| compound | case | method | remark | d(O–Zr) [Å] | interatomic distance of the O-Zr bond (substrate to adsorbate) [Å] |
|---|---|---|---|---|---|
| hydroxylated monoclinic ZrO2(-111), with 4.5 bridging OH per nm² | surface O atom (bonded to Zr, and to Zr of the adsorbate; 0.6 Å above the adsorbate-free surface's top heavy atom) beside the adsorbed product of the step O-H* + O-Zr(NMe2)3* → (O)2Zr(NMe2)2* + HNMe2 (earlier: Zr(NMe2)4 binds at O-H and loses NMe2 as HNMe2), coverage 0.75 per nm² | r2SCAN+rVV10 | the product may have lower forms | 2.04 | 1.92 |